Simulation summary

Rh3Y7 (space group P63mc)
functional: r2SCAN
elastic shear modulus: 21 GPa
Young's modulus: 57 GPa

ScP5O14 (space group Pnma)
functional: r2SCAN
elastic shear modulus: 34 GPa
Young's modulus: 87 GPa